Relaxed structures from a DFT study of these cases:
- C on O's site with added H near the interface of amorphous SiO2 on β-Ga2O3(-201)
- C on O's site near the interface of amorphous SiO2 on β-Ga2O3(-201)

They can include metastable forms and reference structures, such as a clean host or a free molecule. Learned potentials proposed many of the starting structures, and made any amorphous part.

A periodic cell (CGa60HO155Si33, charge +3), relaxed in r2SCAN:
250
Lattice="10.5862 0 0 0.3246 10.5813 0 0 0 27.0751" pbc="T T T"
Ga 8.022 0.58 0.301
Ga 4.123 6.809 0.261
Ga 10.3 2.898 0.564
Ga 1.779 4.772 0.646
O 9.787 1.13 0.818
O 3.522 5.171 0.893
O 5.829 7.16 0.901
O 8.073 9.393 0.859
O 9.008 6.568 1.035
O 2.071 0.357 1.202
O 1.422 3.073 1.179
Ga 6.399 8.83 1.229
O 10.797 8.896 1.229
O 3.065 7.993 1.338
O 6.968 1.629 1.351
O 4.111 2.381 1.433
O 6.315 4.496 1.423
O 9.113 3.87 1.533
O 5.151 10.1 1.452
O 0.862 5.973 1.679
Ga 0.17 0.096 2.22
Ga 5.333 1.2 2.23
Ga 7.479 3.235 2.19
Ga 4.577 4.084 2.152
Ga 9.063 8.446 2.209
Ga 6.604 6.112 2.316
Ga 3.54 9.61 2.337
Ga 2.489 2.097 2.393
Ga 1.5 7.557 2.364
Ga 9.719 5.469 2.495
O 7.219 8.01 2.947
O 9.548 10.052 3.216
O 0.804 1.513 3.318
O 5.806 2.864 3.344
O 1.749 9.308 3.277
O 3.508 0.74 3.425
O 7.987 5.34 3.423
O 5.134 5.641 3.438
O 10.071 7.302 3.393
O 3.05 3.651 3.461
O 6.35 0.137 3.617
O 8.513 2.314 3.625
O 10.72 4.407 3.738
O 4.537 8.568 3.664
O 2.327 6.557 3.774
Ga 8.049 0.611 4.067
Ga 10.225 2.697 4.121
Ga 1.861 4.825 4.162
Ga 4.065 6.885 4.189
Ga 6.214 9.057 4.191
Ga 5.641 3.071 5.094
Ga 1.607 9.402 5.135
Ga 3.437 0.959 5.246
Ga 7.782 5.26 5.247
Ga 9.969 7.331 5.237
O 0.119 0.017 5.916
O 5.101 1.463 5.879
O 7.265 3.591 5.854
O 9.462 5.685 5.892
O 1.048 7.8 5.867
O 3.234 9.877 5.865
O 7.936 0.714 5.974
O 10.093 2.822 6.028
O 6.623 6.466 6.023
O 8.771 8.524 5.995
O 2.28 2.15 6.068
O 1.704 4.926 6.063
O 3.878 7.02 6.06
O 6.053 9.203 6.052
O 4.615 4.097 6.314
Ga 0.717 1.537 6.947
Ga 9.456 10.055 6.909
Ga 6.157 0.338 7.037
Ga 8.369 2.455 6.994
Ga 2.101 6.663 7.018
Ga 2.785 3.692 7.132
Ga 10.484 4.583 7.077
Ga 5.083 5.914 7.08
Ga 7.25 7.982 7.092
Ga 4.29 8.854 7.069
Ga 5.492 3.189 7.917
O 9.6 1.144 7.984
O 6.778 1.922 8.004
O 1.054 3.341 8.131
O 8.924 3.979 8.132
O 3.263 5.438 8.093
O 0.547 6.123 8.12
O 5.477 7.623 8.076
O 2.784 8.161 8.096
O 7.627 9.753 8.12
O 4.879 10.41 8.134
O 8.271 6.913 8.309
O 10.449 9.05 8.284
O 1.659 0.528 8.38
O 3.83 2.686 8.43
O 6.071 4.857 8.352
Ga 7.785 5.23 8.847
Ga 9.969 7.346 8.823
Ga 1.643 9.327 8.797
Ga 3.391 0.992 8.99
Ga 10.112 0.609 9.657
Ga 3.074 5.57 9.932
Ga 5.265 7.755 9.921
H 7.718 2.218 10.021
Ga 0.862 3.459 9.989
Ga 7.381 10.006 9.996
O 4.767 6.045 10.447
O 6.932 8.265 10.472
O 2.546 3.935 10.604
O 1.084 9.755 10.551
O 9.076 10.404 10.561
O 0.34 1.857 10.682
O 7.618 5.438 10.711
O 1.993 6.875 10.732
O 9.827 7.403 10.694
O 4.123 8.95 10.686
O 3.142 1.19 10.823
C 7.473 2.979 10.777
O 6.254 3.297 10.763
O 10.315 4.633 10.911
O 6.027 0.483 11.14
Ga 7.96 7.114 11.566
Ga 0.473 6.221 11.684
Ga 10.148 9.203 11.683
Ga 5.698 5.08 11.75
Ga 2.737 8.287 11.841
Ga 8.759 4.141 11.922
Ga 1.411 0.72 11.957
Ga 3.358 2.816 12.025
Ga 4.603 10.445 11.963
O 8.626 8.619 12.557
Ga 6.272 1.699 12.709
O 4.211 4.39 12.713
O 6.373 6.492 12.681
O 2.855 9.963 12.657
O 10.363 0.136 12.765
O 0.721 7.894 12.82
O 4.509 1.59 12.939
O 8.942 5.885 12.923
O 1.826 2.312 12.985
O 1.42 5.149 12.967
O 3.674 7.193 13.027
O 9.598 2.987 13.29
O 5.627 9.367 13.267
O 6.842 3.441 13.353
O 7.511 0.639 13.621
Ga 3.091 5.607 13.65
Ga 7.41 9.399 13.638
Ga 9.265 1.213 13.675
Ga 0.726 3.588 13.716
Ga 5.359 7.604 13.82
Si 8.391 6.512 14.409
Si 0.55 7.87 14.469
O 7.335 7.768 14.593
Si 6.948 3.812 14.968
O 1.644 6.832 15.047
O 9.753 7.204 14.989
O 0.851 9.36 14.984
O 7.792 5.188 15.151
O 0.621 4.223 15.415
O 4.742 7.189 15.462
O 9.362 0.542 15.572
O 5.471 3.972 15.61
O 3.081 5.085 15.609
O 7.663 2.524 15.663
Si 1.443 5.48 15.962
Si 0.564 10.414 16.164
O 1.228 1.085 16.354
O 3.214 2.761 16.438
Si 8.129 1.246 16.524
Si 4.12 4.081 16.474
Si 4.811 8.01 16.82
O 6.933 0.249 16.91
O 3.883 9.366 16.878
O 6.36 8.435 17.129
Si 2.16 1.976 17.378
O 0.928 5.923 17.389
O 0.427 9.538 17.48
O 8.992 1.637 17.802
O 4.351 4.583 17.984
Si 6.761 9.704 18.038
O 4.229 7.145 18.069
O 8.205 4.088 18.197
O 3.103 1.065 18.286
Si 3.817 10.095 18.347
O 1.294 2.929 18.351
O 6.457 6.012 18.741
O 9.129 6.405 18.725
Si 10.747 6.251 18.798
Si 8.524 2.692 18.943
Si 4.848 5.889 18.865
O 5.381 10.062 18.856
Si 0.957 9.201 18.998
O 8.007 9.424 19.024
Si 7.9 5.411 19.103
O 2.544 9.466 19.154
O 0.744 7.644 19.316
O 7.116 2.176 19.551
Si 0.672 3.427 19.785
O 0.552 5.037 19.769
O 10.512 10.093 19.88
O 9.774 2.789 19.951
Si 8.966 9.741 20.306
O 4.329 5.893 20.385
O 7.862 4.933 20.641
Si 6.898 1.548 21.045
O 7.982 0.367 21.125
O 1.548 3.029 21.053
O 5.386 1.008 21.18
O 9.108 8.487 21.315
O 3.268 10.355 21.726
Si 7.289 4.325 22.043
Si 4.402 5.593 21.999
O 7.326 2.705 22.083
Si 4.14 0.823 22.194
O 5.732 4.704 22.222
Si 2.351 3.348 22.424
O 3.038 4.808 22.401
O 3.539 2.279 22.482
O 0.898 8.802 22.531
Si 9.847 8.622 22.762
Si 2.162 9.8 22.837
O 4.541 6.898 22.954
O 8.271 4.908 23.173
O 1.184 0.578 23.396
O 9.27 9.976 23.462
O 4.751 0.306 23.596
O 9.375 7.315 23.591
O 1.354 3.146 23.715
O 3.096 9.181 23.999
Si 8.287 6.216 24.121
O 6.769 6.7 24.238
Si 0.836 1.769 24.397
Si 5.231 7.136 24.434
O 9.835 1.628 24.694
Si 4.422 9.877 24.656
Si 8.958 0.236 24.834
O 5.442 8.682 24.939
O 7.625 0.675 25.608
O 8.717 5.788 25.608
O 4.303 6.473 25.572
O 1.52 1.53 25.877
O 9.93 9.73 25.888
O 3.704 0.08 26.026
O 0.262 7.244 26.277
O 1.819 9.425 26.296
Si 2.218 0.256 26.623
Si 0.392 8.804 26.64
O 0.162 4.644 26.672
Si 9.813 6.056 26.727

A periodic cell (CGa60HO155Si33, charge +3), relaxed in r2SCAN:
250
Lattice="10.5862 0 0 0.3246 10.5813 0 0 0 27.0751" pbc="T T T"
Ga 8.018 0.58 0.333
Ga 4.117 6.795 0.263
Ga 10.291 2.884 0.583
Ga 1.78 4.753 0.657
O 9.794 1.11 0.827
O 3.524 5.154 0.889
O 5.83 7.15 0.886
O 8.067 9.381 0.863
O 9.004 6.543 1.038
O 2.071 0.341 1.201
O 1.425 3.046 1.168
Ga 6.388 8.823 1.222
O 10.8 8.864 1.226
O 3.061 7.983 1.343
O 6.994 1.615 1.428
O 4.137 2.378 1.462
O 6.317 4.478 1.454
O 5.151 10.099 1.466
O 9.119 3.837 1.588
O 0.862 5.951 1.69
Ga 0.19 0.068 2.218
Ga 4.58 4.082 2.196
Ga 9.063 8.409 2.19
Ga 5.336 1.196 2.28
Ga 7.471 3.24 2.272
Ga 6.597 6.109 2.32
Ga 3.539 9.598 2.346
Ga 2.497 2.085 2.39
Ga 1.503 7.542 2.369
Ga 9.723 5.449 2.509
O 7.216 7.982 2.942
O 9.563 10.014 3.197
O 0.811 1.493 3.328
O 1.737 9.301 3.29
O 3.503 0.732 3.432
O 5.817 2.87 3.433
O 3.029 3.643 3.443
O 7.979 5.306 3.444
O 5.115 5.663 3.422
O 10.054 7.267 3.397
O 6.344 0.105 3.619
O 8.526 2.293 3.701
O 4.527 8.553 3.661
O 0.137 4.401 3.774
O 2.319 6.549 3.782
Ga 8.055 0.563 4.01
Ga 10.252 2.682 4.132
Ga 1.873 4.819 4.178
Ga 4.049 6.882 4.213
Ga 6.204 9.026 4.184
Ga 5.615 3.075 5.209
Ga 9.962 7.305 5.241
Ga 1.58 9.415 5.16
Ga 3.422 0.947 5.257
Ga 7.786 5.228 5.266
O 7.939 0.601 5.913
O 5.093 1.422 5.884
O 7.292 3.572 5.93
O 9.452 5.662 5.939
O 1.034 7.79 5.858
O 3.227 9.862 5.857
O 0.109 0.029 5.987
O 6.605 6.405 6.045
O 8.757 8.478 5.997
O 6.025 9.151 6.039
O 2.288 2.144 6.11
O 10.091 2.857 6.069
O 4.495 4.211 6.14
O 1.716 4.92 6.076
O 3.851 7.04 6.083
Ga 8.363 2.262 6.775
Ga 6.118 0.268 7.004
Ga 10.595 4.585 7.015
Ga 5.039 5.825 7.048
Ga 9.452 9.992 6.97
Ga 0.737 1.534 7.064
Ga 2.908 3.678 7.106
Ga 2.096 6.699 7.056
Ga 7.214 7.949 7.067
Ga 4.231 8.813 7.092
O 9.541 1.212 7.977
O 6.893 1.782 7.958
O 3.272 5.417 8.104
O 0.555 6.1 8.114
O 5.445 7.557 8.081
O 2.706 8.209 8.129
O 7.614 9.693 8.085
O 4.906 10.348 8.148
O 1.087 3.33 8.162
O 6.054 4.749 8.334
O 8.223 6.927 8.331
O 10.421 8.986 8.279
O 1.731 0.512 8.358
O 8.994 4.179 8.448
O 3.958 2.633 8.454
Ga 5.718 2.986 8.534
Ga 9.956 7.3 8.806
Ga 1.532 9.41 8.858
Ga 3.416 0.933 8.99
Ga 7.612 5.364 8.98
H 9.546 4.252 9.26
Ga 9.249 1.399 9.805
Ga 3.093 5.552 9.938
Ga 5.224 7.755 9.914
Ga 0.995 3.353 10.044
Ga 7.362 9.919 9.96
O 6.72 2.958 10.413
O 9.086 10.335 10.442
O 4.794 6.018 10.451
O 6.914 8.201 10.467
O 0.319 1.756 10.58
C 7.948 2.759 10.639
O 2.646 3.887 10.615
O 1.992 6.788 10.73
O 9.784 7.321 10.677
O 4.132 8.961 10.697
O 1.276 9.466 10.705
O 3.132 1.179 10.812
O 7.474 5.388 10.844
O 10.323 4.558 10.861
O 6.001 0.45 11.055
Ga 7.964 7.12 11.612
Ga 10.164 9.226 11.586
Ga 0.468 6.187 11.657
Ga 2.624 8.375 11.755
Ga 1.406 0.678 11.872
Ga 5.675 5.216 11.882
Ga 8.739 4.103 12.016
Ga 4.592 10.456 11.961
Ga 3.378 2.833 12.077
Ga 6.336 1.701 12.542
O 8.647 8.653 12.511
O 10.357 0.136 12.704
O 2.889 10.013 12.703
O 4.207 4.451 12.764
O 6.36 6.622 12.769
O 0.692 7.85 12.811
O 4.587 1.65 12.883
O 1.813 2.303 12.936
O 8.924 5.889 12.933
O 1.407 5.123 12.955
O 3.625 7.265 12.967
O 6.863 3.513 13.226
O 5.657 9.455 13.287
O 9.627 2.983 13.364
O 7.541 0.669 13.517
Ga 7.449 9.415 13.632
Ga 9.301 1.198 13.67
Ga 3.038 5.706 13.654
Ga 0.763 3.567 13.752
Ga 5.258 7.732 13.799
Si 8.388 6.534 14.433
Si 0.546 7.846 14.447
O 7.413 7.84 14.641
Si 6.93 3.819 14.891
O 1.675 6.823 15.016
O 9.792 7.134 15.015
O 0.822 9.342 14.968
O 7.755 5.197 15.129
O 0.659 4.216 15.444
O 4.726 7.236 15.436
O 9.338 0.524 15.548
O 5.451 3.942 15.529
O 7.634 2.511 15.564
O 3.099 5.106 15.624
Si 1.465 5.49 15.974
Si 0.55 10.404 16.146
O 1.2 1.092 16.322
O 3.204 2.758 16.41
Si 4.129 4.068 16.442
Si 8.098 1.259 16.475
Si 4.791 8.022 16.816
O 6.908 0.263 16.882
O 3.858 9.372 16.881
O 6.334 8.446 17.14
Si 2.135 1.986 17.347
O 0.935 5.971 17.381
O 0.429 9.544 17.472
O 8.957 1.68 17.743
O 4.404 4.559 17.95
O 4.202 7.12 18.033
Si 6.743 9.726 18.027
O 8.154 4.107 18.175
O 3.064 1.075 18.269
O 1.278 2.947 18.322
Si 3.797 10.112 18.344
O 6.447 6.054 18.747
O 9.12 6.414 18.703
Si 4.842 5.881 18.842
Si 10.738 6.27 18.788
O 5.363 10.095 18.842
Si 8.49 2.708 18.908
Si 0.948 9.213 18.996
O 7.992 9.456 19.012
Si 7.885 5.43 19.091
O 2.535 9.472 19.158
O 0.724 7.66 19.325
O 7.098 2.168 19.53
O 0.539 5.046 19.747
Si 0.648 3.435 19.758
O 9.748 2.801 19.905
O 10.5 10.111 19.867
Si 8.956 9.757 20.297
O 4.304 5.878 20.356
O 7.859 4.942 20.625
Si 6.889 1.552 21.032
O 1.504 3.034 21.038
O 7.984 0.383 21.123
O 5.385 0.993 21.18
O 9.094 8.504 21.307
O 3.262 10.342 21.717
Si 7.28 4.333 22.025
Si 4.384 5.587 21.975
O 7.315 2.715 22.062
Si 4.125 0.822 22.181
O 5.72 4.707 22.192
O 3.521 2.283 22.424
Si 2.327 3.346 22.4
O 3.017 4.805 22.378
O 0.881 8.8 22.528
Si 9.826 8.63 22.76
Si 2.15 9.795 22.828
O 4.524 6.888 22.935
O 8.263 4.909 23.157
O 1.171 0.578 23.371
O 9.255 9.982 23.47
O 4.715 0.339 23.603
O 9.346 7.322 23.583
O 1.353 3.136 23.708
O 3.082 9.183 23.995
Si 8.272 6.21 24.116
O 6.746 6.666 24.241
Si 0.841 1.757 24.394
Si 5.214 7.132 24.416
Si 4.415 9.873 24.644
O 9.844 1.614 24.715
Si 8.958 0.227 24.853
O 5.453 8.685 24.878
O 7.633 0.676 25.637
O 8.714 5.778 25.599
O 4.277 6.5 25.564
O 1.547 1.503 25.859
O 9.927 9.703 25.886
O 3.714 0.037 26.041
O 0.261 7.217 26.276
O 1.817 9.403 26.295
Si 2.224 0.229 26.621
Si 0.392 8.777 26.637
O 0.143 4.62 26.69
Si 9.805 6.035 26.726

A periodic cell (CGa60HO155Si33, net moment 1 μB), relaxed in r2SCAN:
250
Lattice="10.5862 0 0 0.3246 10.5813 0 0 0 27.0751" pbc="T T T"
Ga 4.104 6.856 0.312
Ga 8.008 0.61 0.384
Ga 10.28 2.901 0.643
Ga 1.77 4.779 0.694
O 9.799 1.118 0.844
O 3.524 5.179 0.845
O 5.835 7.184 0.898
O 8.063 9.408 0.897
O 1.443 3.042 1.122
O 8.972 6.543 1.056
O 2.085 0.343 1.227
Ga 6.389 8.849 1.312
O 10.77 8.9 1.267
O 6.962 1.65 1.434
O 3.043 8.019 1.387
O 4.137 2.389 1.48
O 6.31 4.482 1.459
O 5.154 10.124 1.529
O 9.088 3.865 1.585
O 0.841 5.998 1.684
Ga 4.572 4.102 2.214
Ga 0.168 0.086 2.283
Ga 7.459 3.252 2.322
Ga 6.602 6.111 2.324
Ga 9.048 8.47 2.274
Ga 5.333 1.223 2.354
Ga 2.494 2.105 2.406
Ga 1.488 7.562 2.435
Ga 3.54 9.622 2.423
Ga 9.705 5.473 2.544
O 7.22 7.997 2.969
O 0.813 1.53 3.312
O 1.72 9.328 3.331
O 9.535 10.067 3.27
O 2.999 3.688 3.402
O 5.094 5.688 3.382
O 10.05 7.297 3.418
O 3.514 0.756 3.466
O 5.801 2.883 3.468
O 7.963 5.302 3.455
O 6.38 0.104 3.66
O 8.548 2.288 3.679
O 0.154 4.387 3.725
O 4.557 8.543 3.67
O 2.337 6.541 3.779
Ga 8.048 0.613 4.188
Ga 10.257 2.689 4.188
Ga 1.862 4.828 4.234
Ga 6.221 9.032 4.247
Ga 4.059 6.88 4.259
Ga 1.544 9.437 5.231
Ga 3.422 0.944 5.312
Ga 5.596 3.098 5.269
Ga 7.786 5.226 5.304
Ga 9.94 7.344 5.292
O 1.044 7.776 5.839
O 3.228 9.841 5.838
O 5.106 1.427 5.9
O 7.282 3.552 5.9
O 9.479 5.661 5.876
O 0.045 0.06 5.992
O 6.589 6.432 5.999
O 8.724 8.547 5.977
O 7.863 0.76 6.082
O 2.257 2.156 6.055
O 10.119 2.824 6.058
O 4.438 4.275 6.069
O 1.687 4.932 6.094
O 3.853 7.043 6.1
O 6.03 9.158 6.07
Ga 8.403 2.487 7.021
Ga 6.082 0.284 7.054
Ga 0.718 1.563 7.09
Ga 2.879 3.688 7.098
Ga 10.524 4.574 7.114
Ga 5.052 5.82 7.084
Ga 2.088 6.68 7.09
Ga 7.218 7.922 7.103
Ga 4.225 8.797 7.128
Ga 9.404 10.056 7.064
O 9.497 1.222 8.081
O 1.106 3.317 8.143
O 8.95 3.978 8.125
O 3.292 5.419 8.123
O 0.555 6.092 8.126
O 5.462 7.557 8.087
O 2.692 8.2 8.114
O 7.624 9.716 8.085
O 4.862 10.359 8.084
O 10.453 8.931 8.197
O 1.732 0.474 8.289
O 6.691 1.945 8.282
O 3.895 2.616 8.335
O 6.114 4.757 8.287
O 8.284 6.825 8.257
Ga 9.963 7.288 8.847
Ga 7.794 5.171 8.916
Ga 1.523 9.396 8.871
Ga 3.397 0.937 8.971
Ga 5.427 3.258 9.05
H 7.002 1.532 9.107
Ga 9.39 1.33 9.983
Ga 0.994 3.406 10.039
Ga 3.138 5.54 9.993
Ga 5.289 7.641 9.968
Ga 7.507 9.747 10.002
O 9.263 10.142 10.309
O 7.024 8.036 10.373
O 0.528 1.713 10.528
O 4.841 5.943 10.49
O 2.675 3.873 10.598
O 9.848 7.303 10.69
O 4.21 8.908 10.668
O 1.349 9.417 10.698
O 6.011 0.326 10.761
O 3.219 1.139 10.777
O 7.666 5.266 10.763
O 2.04 6.784 10.758
O 5.501 3.282 10.869
O 10.424 4.595 10.895
C 8.238 2.344 11.179
Ga 7.99 7.02 11.627
Ga 10.244 9.163 11.619
Ga 0.515 6.181 11.694
Ga 2.715 8.379 11.732
Ga 1.516 0.712 11.906
Ga 8.815 4.088 11.886
Ga 5.751 4.914 11.923
Ga 4.7 10.443 11.932
Ga 6.5 1.789 11.988
Ga 3.616 2.804 12.011
O 8.635 8.66 12.437
O 10.391 0.173 12.639
O 6.367 6.511 12.641
O 2.969 10.013 12.68
O 4.831 1.562 12.772
O 0.71 7.87 12.834
O 1.98 2.312 12.918
O 4.174 4.429 12.905
O 1.417 5.159 13.023
O 8.979 5.932 12.954
O 3.645 7.292 13
Ga 9.126 1.368 13.096
O 5.723 9.367 13.168
O 6.876 3.78 13.251
O 9.717 3.073 13.394
O 7.496 0.683 13.51
Ga 3.076 5.708 13.627
Ga 7.497 9.467 13.601
Ga 0.875 3.525 13.741
Ga 5.367 7.651 13.715
Si 8.438 6.558 14.435
Si 0.577 7.89 14.466
O 7.406 7.832 14.56
Si 6.97 3.913 14.878
O 9.802 7.229 15.048
O 0.886 9.389 14.955
O 1.685 6.858 15.056
O 7.827 5.27 15.227
O 4.809 7.268 15.4
O 7.655 2.579 15.533
O 0.769 4.184 15.458
O 9.287 0.436 15.608
O 5.512 4.02 15.616
O 3.146 5.177 15.718
Si 1.506 5.502 15.97
Si 0.503 10.455 16.101
O 1.165 1.154 16.304
Si 8.101 1.285 16.378
O 3.242 2.794 16.459
Si 4.168 4.112 16.473
Si 4.838 8.056 16.764
O 3.897 9.405 16.847
O 6.863 0.353 16.875
O 6.367 8.494 17.154
Si 2.112 2.022 17.32
O 0.914 5.968 17.372
O 0.505 9.572 17.444
O 8.891 1.727 17.713
O 4.43 4.581 18.01
O 4.224 7.161 17.991
Si 6.748 9.812 17.998
O 8.071 4.16 18.178
O 2.994 1.072 18.262
O 1.271 2.973 18.337
Si 3.804 10.131 18.306
O 9.109 6.453 18.699
Si 4.838 5.938 18.832
O 6.442 6.145 18.816
Si 10.729 6.297 18.758
O 5.364 10.161 18.829
Si 8.422 2.74 18.859
Si 0.992 9.224 18.948
O 7.995 9.551 19.013
Si 7.871 5.484 19.093
O 2.584 9.439 19.154
O 0.725 7.679 19.308
O 7.048 2.212 19.552
Si 0.589 3.47 19.732
O 0.504 5.082 19.744
O 10.555 10.124 19.846
O 9.683 2.85 19.862
Si 9.002 9.823 20.263
O 4.276 5.958 20.35
O 7.878 4.996 20.637
Si 6.931 1.574 21.048
O 8.102 0.479 21.107
O 1.374 3.086 21.069
O 5.484 0.894 21.285
O 9.092 8.58 21.305
O 3.305 10.307 21.724
Si 4.373 5.622 21.947
Si 7.281 4.375 22.014
O 7.307 2.756 22.079
Si 4.126 0.843 22.162
O 3.532 2.326 22.16
O 5.717 4.749 22.163
Si 2.324 3.363 22.341
O 3.014 4.824 22.351
O 0.876 8.811 22.54
Si 9.813 8.682 22.76
Si 2.155 9.801 22.818
O 4.504 6.905 22.931
O 8.251 4.944 23.165
O 1.178 0.608 23.298
O 9.272 10.035 23.494
O 9.305 7.373 23.574
O 4.535 0.546 23.698
O 1.47 3.116 23.726
O 3.056 9.215 24.022
Si 8.26 6.241 24.129
O 6.723 6.659 24.269
Si 0.923 1.741 24.397
Si 5.214 7.206 24.388
O 5.527 8.79 24.647
Si 4.398 9.916 24.644
O 9.93 1.624 24.756
Si 8.998 0.264 24.892
O 8.721 5.809 25.601
O 4.27 6.705 25.586
O 7.681 0.741 25.668
O 1.676 1.437 25.816
O 9.929 9.71 25.903
O 4.086 10.481 26.131
O 0.234 7.238 26.306
O 1.806 9.385 26.334
Si 2.263 0.178 26.67
O 10.717 4.64 26.71
Si 0.373 8.789 26.689
Si 9.79 6.046 26.764
